Simulation summary

Formula & Symmetry & Theory & DOS within ~0.2 eV of E_F [states/eV per atom] \\
\hline
Ti2RhAl3 & P3m1 & AM05 & 0.595 \\
HfNbCGa & P6_3mc & r2SCAN & 0.263 \\